Formula  Symmetry  Method  E_form [eV atom⁻¹]
ordered In0.5Al0.5N  No. 187  r²SCAN  -0.46